Simulation summary

According to RPBE//r²SCAN+rVV10, the etch reaction MgCl2(s) + N2H4(g) → MgCl2(N2H4)(g) of bulk MgCl2 [R-3m] (remark: only r2SCAN+rVV10 has a lab check's verdict) has an overall reaction energy per atom removed of 0.46 eV.